Computed values

formula & space group & system & method & remark & result \\
\hline
a-Na2Si2O5 & - & reaction Na-O + HF → Na-F + H-O of one molecule with one Na-O bond, on average for 3 bonds taken as representative & rev-vdW-DF2 on r2SCAN+rVV10 geometries & the same calculation in r2SCAN+rVV10 missed its lab check on reaction energies; a learned potential made the glass; the search is unsure in glasses with a metal; many such bonds gave no path; at some sites the attacked bond doesn't fully break & reaction energy relative to the gas-phase molecule and the pristine glass (negative = exothermic) -0.77 eV \\
Zr(CH3)2Cp2 adsorbed on Al-terminated D023-ZrAl3(110) & - & - & rev-vdW-DF2 & - & nearest surface Al distance from adsorbate C 2.12 Å; longest intra-adsorbate Zr-C bond length 2.55 Å; Zr–H bond distance in the adsorbate 2.30 Å; length of the longest C-C bond within the adsorbed species 1.43 Å \\
clean Si(111)(2×2), adatom–rest-atom model & - & surface Si atom (bonded to 4 Si, and to Cl of the adsorbate; 0.1 Å above the adsorbate-free surface's top heavy atom) beside intact adsorbed HfCl4, θ = 0.65 nm⁻² & r2SCAN on r2SCAN+rVV10 geometries & the real surface's full reconstruction is left out; partly dissociated, with a bond stretched by over 18%; at best metastable, as a reacted form is lower & Bader charge on Si in the ground state 0.40 e; Bader charge of Si with the core hole (hole charge included) -0.41 e \\
amorphous InGaZnO_x (In/Ga/Zn molar ratio 1/1/4) & - & Zn atom (neighbours O at 1.92, 2.00 and 2.02 Å; H at 1.67 Å; nearest metal Zn at 2.86 Å; 1.67 Å from the defect) at interstitial H (charge -1; as H on metal; nearest metals Zn at 1.7 Å, In at 2.0 Å, Zn at 2.8 Å, In at 3.3 Å and Zn at 3.4 Å) & HSE06 on r2SCAN geometries & such values missed their lab check; a learned potential made the glass; usually not the lowest form at this charge & ⁶⁷Zn NMR quadrupolar coupling parameter C_Q 27.2 MHz; asymmetry parameter of the nuclear quadrupole interaction 0.45 \\
amorphous In-Ga-Zn oxide (In:Ga:Zn = 2:1:2) & - & Ga atom (neighbours O at 1.80, 1.84, 1.84 and 1.89 Å; nearest metal Zn at 2.99 Å), defect-free, quenched sample 6 & r2SCAN ΔSCF & not checked against measurements; a learned potential made the glass & Ga 2p core-level binding energy shift relative to the Ga average in the defect-free film 0.03 eV \\
As-on-Ga substitution close to the HfO2/GaAs(110) heterointerface & - & interface 2 (lower GaAs (110) vs HfO2), 4.9 Å into GaAs, site with 4 As bonds & HSE06 & one site in one model; this method missed its lab check & E(+1/0) − EV, with EV of amorphous HfO2 3.80 eV; thermodynamic transition level (+1/0), energy below the conduction band minimum of amorphous HfO2 1.76 eV; energy of the 0/-2 transition level relative to the valence-band edge of GaAs 1.25 eV; E_CBM(GaAs) − ε(0/-2) 0.00 eV; E(0/-2) − EV, with EV of amorphous HfO2 4.41 eV; thermodynamic transition level (0/-2), energy below the conduction band minimum of amorphous HfO2 1.15 eV \\
a-SiO2 with F (reconstructed) & - & one impact of a neutral 50 eV Ar atom, off-normal angle 30°, line of incidence missing O at 2.6 Å below the top by 1.24 Å and Si at 4.0 Å below the top by 1.90 Å, substrate at 0 K, z measured downward from the highest host atom, z < 0 above & r2SCAN molecular dynamics & one trajectory, not a mean; a learned potential made the glass & E_kin of the projectile at 0.8 fs 50.02 eV; E_kin of the projectile at 5 fs 49.99 eV; E_kin of the projectile at 9.2 fs 49.79 eV; E_kin of the projectile at 13.4 fs 49.40 eV; E_kin of the projectile at 17.6 fs 48.99 eV; E_kin of the projectile at 21.9 fs 48.03 eV \\
β-Si3N4(0001) surface without terminating groups & - & etch step PF3(g) → F (on 1 Si) + PF2 (on 1 N and 1 Si) (PF3 breaking its P-F bond), simulation box with 1.50 nm² in-plane area & r2SCAN+rVV10 & the surface is metastable, as it has a lower form; charges from the smooth valence density & Bader charge summed over all atoms from the incoming gas in the adsorbed-product configuration -0.14 e \\
ordered Hf0.5Zr0.5O2 & Pc & Si dopant on a Hf site paired with a Sr dopant on a Hf site, polar orthorhombic phase, alternating Hf and Zr (001) layers, charge state -2, C1 symmetry & r2SCAN & - & mean Si–O distance (defect Si to 4 O neighbours) 1.673 Å; net μ_spin 0 μB \\
amorphous InGaZnO4 with 6.9 OH/nm² & - & band of the O-H stretch of OH bonded to Ga and In (one mode per cell) at the reacting site before the step O-H* + Si2Cl6 → O-Si(SiCl3)Cl2* + HCl (SiCl3 = trichlorosilyl), computational cell 1.2 nm² in area & r2SCAN+rVV10 & one small patch, and a learned potential made the glass & average length of the bonds undergoing the stretching vibration 0.965 Å; longitudinal interatomic force constant (Cartesian IFC) of the bond 48.9 eV/Å² \\
bare (-111)-oriented monoclinic ZrO2 surface & - & ordered monolayer of the sulfonic acid C4H10O3S (R-SO3H → RSO3* + H*, R = butyl, H* on a surface anion), 1-molecule cell, 2.25 molecules/nm² & rev-vdW-DF2 & this kind of calculation missed its lab check; such changes were mostly too negative & surface-dipole contribution to the work function change on coating (vacuum-level step, no band bending) -1.27 eV \\
Si0.5Ge0.5(100)-(2×1), with one F on each dimer atom & - & etch step (*Ge)(*GeF)(*Si)SiF + F(g) → (*Ge)(*GeF)SiF2 + *Si• (F• breaking the Si-Si back bond), at a site where one Si atom starts bonded to F at 1.59, Si at 2.36, Ge at 2.39, Ge at 2.47 Å, 1.22 nm² cell & RPBE//r2SCAN+rVV10 & r2SCAN+rVV10 missed its lab check on barriers; a barrierless path may exist; its electronic state is in doubt; one random arrangement of the alloy; semilocal DFT tends to lower or remove radicals' barriers; the etchant has already bound at the start; the saddle may be that of another motion & ΔE‡ relative to the initial state 0.29 eV; transition-state energy vs. reactants at infinite separation -2.67 eV \\
4H-SiC & P6_3mc & Au interstitial defect, 4H polytype, charge 0, spin 1/2, about C1 symmetry, nucleus: Si with 2 C at 1.79 to 1.83 Å, 1 Au at 2.15 Å and 2 Si at 2.45 to 2.49 Å, with the most spin & DD-PBE0 on HSE06 geometries & this charge is never the stable one & Voronoi spin population of the atom 0.350 electrons \\
bare anatase TiO2(101) & - & F atom (in C4F6; bonded to C, and to Ti of the surface; F-C 1.38 Å, F-surface Ti 2.46 Å) of reacted hexafluorobutadiene (rearranged), coverage 0.86 per nm² & PBEsol ΔSCF on r2SCAN+rVV10 geometries & its lab check passed, but had no case like this; other products may be lower & F 1s core-level binding energy (CLBE, from the surface's pre-adsorption vacuum level, aligned to one measured peak) 693.29 eV \\
amorphous indium-gallium oxide (2:1 In:Ga) & - & Ga atom (with a share of the trapped electrons; neighbours O at 1.90, 1.92 and 1.92 Å; nearest metal Ga at 2.60 Å; 2.77 Å from the defect) at an O vacancy holding one H (charge -1; as H on metal; the missing O was bonded to 1 In and 2 Ga; nearest metals Ga at 1.8 Å, Ga at 2.0 Å, In at 2.4 Å, Ga at 2.8 Å and In at 3.1 Å) & r2SCAN ΔSCF & not checked against measurements; a learned potential made the glass; it may ionize in a larger cell; metals trap two of the electrons, and in HSE06 such forms are almost never as stable as charge +1; without the cell's charged background, about 0.2 eV higher per unit of positive charge & Ga 2p core-level binding energy shift relative to the Ga average in the defect-free film -0.50 eV \\
gaseous Pd(allyl)(OH) & - & name: (allyl)(hydroxo)palladium & binary-encounter-Bethe (BEB) theory on G0W0 levels//ωB97X-D3(BJ) & not checked against measurements & peak value of the total electron ionisation cross-section Q_ion 16.8 Å²; E(σ_max) for electron-impact ionization 79 eV \\
gas-phase protolysis Ni(EtCp)2 + HCOOH → Ni(EtCp)(HCOO) + EtCpH & - & EtCpH: 1-ethylcyclopentadiene & transition-state theory with Eckart tunneling on ωB97M-V//ωB97X-D3(BJ) & this method missed its lab check on rates & log10(k∞/k_coll) at 100 °C -14.1; log10(k∞/k_coll) at 200 °C -12.5; log10(k∞/k_coll) at 300 °C -11.3; log10(k∞/k_coll) at 400 °C -10.5 \\
bare Mo(110) & - & C atom (bonded to 2 H and 2 C; one of 2 alike) of intact adsorbed (benzene)(1,3-cyclohexadiene)ruthenium, coverage 0.89 per nm² & r2SCAN+rVV10 & partly dissociated, with a bond stretched by over 18% & perpendicular height above the outermost heavy atom of the adsorbate-free substrate 3.3 Å \\
Al3Hf & I4/mmm & isolated [001] nanowire with a diameter of 0.94 nm, made, D022, Al27Hf9 per repeat unit, i.e. 36 atoms & r2SCAN & this method missed its lab check on elements' work functions; partly reconstructed from the ideal cut; a lower structure may have been missed & work function 4.12 eV \\
adsorbate-free θ-phase TaN(0001) with Ta as the top layer & - & ordered monolayer of the phosphonic acid C12H27O3P (R-PO(OH)2 → RPO3H* + ½ H2, R = dodecyl), 2-molecule cell, 3.84 molecules/nm² & r2SCAN+rVV10 on rev-vdW-DF2 geometries & not checked against measurements & bare-substrate work function 5.24 eV \\
bilayer of H-MoSTe (Te-Mo-S from the bottom) on H-MoSTe (S-Mo-Te from the bottom) in AbA BcB stacking & - & site order: bottom to top, uppercase = anion & rev-vdW-DF2 & not checked against measurements & electrostatic potential step Δφ across the slab (vacuum above minus below) -21.7 mV; rigid-layer shear mode frequency 16.1 cm-1; rigid-layer breathing mode frequency 27.7 cm-1; splitting between the two highest valence bands at K 37 meV; difference in mean electrostatic potential at the atomic sites (upper layer minus lower) -16.8 mV \\
Pca2₁ HfO2 with Y on 9.38% and V on 9.38% of the cation sites & - & unstressed, one Hf26Y3V3O64 SQS, uniform polarization inversion, polar → tetragonal → reversed polar & r2SCAN+rVV10 & - & mean distance moved by the anions relative to the cations 0.437 Å; effective charge of an anion over its travel -1.94 e \\
cubic ZnSe & - & Sn dopant on a Zn site, net charge 0 e & r2SCAN & such values missed their lab check, which had only other elements & initial-state Se 3d core-level binding energy shift relative to the pristine crystal, averaged over 3 atoms at 2.8 Å from the defect center (lower value of 2 inequivalent site types at that distance) -0.25 eV; initial-state Se 3d core-level binding energy shift relative to the pristine crystal for an atom 2.8 Å from the defect center (higher value of 2 inequivalent site types at that distance) -0.15 eV; initial-state Zn 2p core-level binding-energy shift relative to the perfect crystal, averaged over 3 atoms 4.0 Å from the defect center 0.02 eV; initial-state Zn 2p core-level binding-energy shift relative to the perfect crystal, averaged over 8 atoms 4.1 Å from the defect center 0.02 eV; initial-state Se 3d core-level binding-energy shift relative to the perfect crystal, averaged over 3 atoms 4.6 Å from the defect center 0.05 eV; initial-state Se 3d core-level binding energy shift relative to the pristine crystal for an atom 4.7 Å from the defect center 0.04 eV \\
reaction Ru(acac)2(CO)2* → Ru(CH3C(O)CHC(CH2)O)(acac)(CO)2* + H* on Ru(10-15) precovered with 8.9 H per nm² & - & 1.69 nm² cell, acac: acetylacetonate & r2SCAN+rVV10//rev-vdW-DF2 & the same calculation in rev-vdW-DF2 missed its lab check on clean surfaces' barriers; it binds differently on the clean surface & change in transition-state energy from the clean surface, with both energies relative to the gas 1.22 eV \\